Calculated properties

formula, system, functional, remark, "ΔΔE_TS (covered − clean, each vs. gas phase) [eV]"
the reaction Mo(PhEt)2* → Mo(PhEt)* + PhEt* on Mo(321) precovered with 7.8 H per nm², "1.67 nm² cell, PhEt: ethylbenzene", r²SCAN+rVV10//rev-vdW-DF2, the same calculation in rev-vdW-DF2 missed its lab check on clean surfaces' barriers; DFT didn't follow the whole path, 1.03
the reaction Ru(Me-amd)2(CO)2* → Ru(Me-amd)(CO)2* + Me-amd* on Ru(0001) precovered with 5.7 NH per nm², "1.59 nm² cell, Me-amd: N,N'-dimethylacetamidinate", rev-vdW-DF2, this method missed its lab check on clean surfaces' barriers; the clean surface was searched harder than the layer; it binds differently on the clean surface, 1.68
reaction IrCl(CO)3* → Ir(CO)3* + Cl* on Si-terminated IrSi(011) (axes b < a < c) precovered with 7.6 Cl per nm², 1.57 nm² surface supercell, rev-vdW-DF2, "this method missed its lab check on clean surfaces' barriers; the barrier may be far too high, as the path may not begin at the reactant's lowest pose; the layer rearranges into a higher form than its reference, and a lower one may exist; it binds differently on the clean surface", 2.80
reaction Ti(N(CH3)2)3(Cp)* → Ti(N(CH3)2)2(Cp)* + N(CH3)2* on Si-terminated C54-TiSi2(111) precovered with 13.2 H per nm², 1.82 nm² surface supercell, rev-vdW-DF2, "this method missed its lab check on clean surfaces' barriers; the surface itself rearranges; counts from the reactant's rearranged layer; the top may be too high, as its layer is in a higher form than the reactant's; the search may have missed a lower arrangement of the layer; may include a further rebuilding of the surface; it binds differently on the clean surface", 0.85
the reaction Rh(EtCp)(cod)* → Rh(EtCp)* + cod* on Rh(211) precovered with 1.1 (EtCp) per nm², "1.78 nm² cell, cod: 1,5-cyclooctadiene", RPBE//rev-vdW-DF2, the clean surface was searched harder than the layer; DFT didn't follow the whole path; the clean surface's value is doubtful, 0.79
Si₃H₈* → SiH₃SiHSiH₃* + H* on Si-terminated PtSi(011) (b < a < c) with 5.1 F nm⁻² preadsorbed, 1.58 nm² surface supercell, optB88-vdW//rev-vdW-DF2, the same calculation in rev-vdW-DF2 missed its lab check on clean surfaces' barriers; it binds differently on the clean surface, 0.16
reaction Rh(CH2CHCH2)(CO)2* → Rh(CH2CHCH2)(CO)* + CO* on Si-terminated MnP-type RhSi(011) (axes b < a < c) precovered with 7.6 CH3 per nm², 1.58 nm² surface supercell, optB88-vdW//rev-vdW-DF2, "the same calculation in rev-vdW-DF2 missed its lab check on clean surfaces' barriers; the barrier may be far too high, as the path may not begin at the reactant's lowest pose; the layer rearranges into a higher form than its reference, and a lower one may exist; the search may have missed a lower arrangement of the layer; the clean surface's value is doubtful", 2.53
the reaction Ir(hfac)(CO)2* → Ir(CO)2* + hfac* on Ir(111) precovered with 5.6 CO per nm², "1.61 nm² cell, hfac: hexafluoroacetylacetonate", r²SCAN+rVV10//rev-vdW-DF2, the same calculation in rev-vdW-DF2 missed its lab check on clean surfaces' barriers; DFT didn't follow the whole path; the clean surface's value is doubtful, 0.97
reaction Cu(dmap)2* → Cu(CH3N(CH3)CH2CH(CH2)O)(dmap)* + H* on Al-terminated θ-CuAl2(001) precovered with 15.9 Al per nm², "1.83 nm² cell, dmap: 1-dimethylamino-2-propoxide", RPBE//rev-vdW-DF2, "the surface itself rearranges; the clean surface was searched harder than the layer; only an estimate, as no saddle converged; it binds differently on the clean surface", 0.79
AlI(ads) → Al(ads) + I(ads) on CoAl(110) (Al/Co termination) with 6.6 O nm⁻² preadsorbed, 0.91 nm² surface supercell, optB88-vdW//rev-vdW-DF2, the same calculation in rev-vdW-DF2 missed its lab check on clean surfaces' barriers; the clean surface's value is doubtful, -0.29
reaction Al(CH3)3* → Al(CH3)2* + CH3* on Al-terminated γ-TiAl(110) precovered with 8.8 CH3 per nm², 1.37 nm² surface supercell, RPBE//rev-vdW-DF2, "the layer has a lower arrangement that the search missed; the saddle has no imaginary mode on a rigid slab; the surface itself rearranges; the layer rearranges into a higher form than its reference, and a lower one may exist; the search may have missed a lower arrangement of the layer; may include a further rebuilding of the surface; the layer is metastable; it binds differently on the clean surface", 4.16
reaction Ni(CH2CHCH2)(Cp)* → Ni(CH2CHCH2)* + (Cp)* on Ni/Si-terminated NiSi(111) precovered with 3.5 CH3 per nm², 1.16 nm² surface supercell, r²SCAN+rVV10//rev-vdW-DF2, "the same calculation in rev-vdW-DF2 missed its lab check on clean surfaces' barriers; the barrier may be far too high, as the path may not begin at the reactant's lowest pose; the layer rearranges into a higher form than its reference, and a lower one may exist; the clean surface was searched harder than the layer; the clean surface's value is doubtful; it binds differently on the clean surface", 1.19